DFT results

Compound & Space group & Theory & Average nearest-neighbor distance around Lu (CN = 2) [Å] \\
\hline
Y$_{3}$Lu$_{3}$Al$_{2}$O$_{2}$ & Fmmm, #69 & DFT (r2SCAN) & 2.273 \\